Formula, Symmetry, System, Theory, Remark, Ionization energy [eV]
CaSn2Te3(100) slab, Immm, 11.2 Å film, MS1, -, 4.07
Ga4NP2As(010) slab, Cm, 3.7 Å film, DFT-PBEsol, -, 5.71
ordered In0.4Ga0.6Sb(100) slab, I-4m2, 6.7 Å film, r²SCAN+rVV10, -, 4.74
Pb4CdS3Se2(100) slab, I4mm, 4.2 Å film, DFT (r2SCAN), -, 5.28
YbCeSe3(110) slab, Cmcm, 7.6 Å film, DFT-PBEsol, -, 4.66
tetragonal scheelite LuNbO4(001) slab, -, 5.4 Å film, DFT (r2SCAN), -, 7.67
RbNaS(100) slab, P4/nmm, 7.0 Å film, hybrid DFT (HSE06), -, 4.19
Ga2Te5, Cmc2_1, "two-dimensional (2D) nanosheet, 2 layers", rev-vdW-DF2, doubtful, 5.04
InGa2AlO6, C2/c, "(001) surface, 7.8 Å film", DFT (r2SCAN), -, 6.52
SnPtO4(110) slab, I4_1md, 11.6 Å film, hybrid DFT (HSE06), -, 7.92
TlInSe, -, "(100) film, about 11 Å thick (on the ordered crystal's own axes), with Ag for the outermost Tl", DFT (r2SCAN), -, 4.27
SrNiF4, Cmc21, "(010) surface, 7.2 Å film", DFT-PBEsol, not the ground state, 5.66
Pb3O4, Pbam, "(100) surface, 10.2 Å film", hybrid DFT (HSE06), -, 6.66
ordered Sn0.4Ge0.6Te(010) slab, Cm, 8.5 Å film, DFT (r2SCAN), -, 4.62
CsAuC2(110) slab, P4/mmm, 13.4 Å film, r²SCAN+rVV10+SOC, -, 4.31
CaSn2Se3, C2/m, "(010) surface, 12.7 Å film", DFT (r2SCAN), -, 5.05